{"formula": "In2Ga5Sb7", "sg": "R3m", "xc": "r²SCAN0+SOC", "calculated VBM–CBM gap [eV]": 0.97}
{"formula": "BaSr3Mg2As3P", "sg": "Cm", "xc": "HSE06", "calculated VBM–CBM gap [eV]": 1.72}
{"formula": "monoclinic AuLaO2S", "sg": "P2_1", "case": "-3.6% (001) biaxial strain, out-of-plane dimension fixed", "xc": "GW (G0W0 from PBE)", "calculated VBM–CBM gap [eV]": 2.54}
{"formula": "Y4ZrCu", "sg": "P4/mmm", "xc": "HSE06", "calculated VBM–CBM gap [eV]": 0.00}
{"formula": "rhombohedral Ca2NiPt3", "sg": "R-3m", "xc": "HSE06", "calculated VBM–CBM gap [eV]": 0.00}
{"formula": "La6AsP3Se2", "sg": "C2", "xc": "HSEsol+SOC", "calculated VBM–CBM gap [eV]": 0.00}
{"formula": "In6P3AsSb2", "sg": "P3m1", "xc": "r2SCAN", "calculated VBM–CBM gap [eV]": 0.00}
{"formula": "orthorhombic MoRh2", "sg": "Cmcm", "case": "in the MoPd2 lattice", "xc": "r2SCAN", "calculated VBM–CBM gap [eV]": 0.00, "lab value": "unstrained MoRh2 (ε, hexagonal, P63/mmc): band gap 0 eV (a metal, no gap)"}